Computed values

- a-Si3N4 slab carrying 4.3 F and 4.3 NH per nm² of surface, etch step (*N)SiF3 + FNO(g) → *N(NO) + SiF4(g) (FNO breaking the last Si-N back bond; once the site has reacted with 2 HF), at the Si that starts bonded to F at 1.57, F at 1.58, F at 1.58 and N at 1.67 Å, whose 1.67 Å bond breaks, 1.16 nm² cell: r2SCAN+rVV10 (remark: its edge-sharing tetrahedra may be unusually reactive; one patch of a glass that a learned potential made; one site of one small amorphous model; the surface is metastable, as it has a lower form) length of the new N-N bond in the product 1.37 Å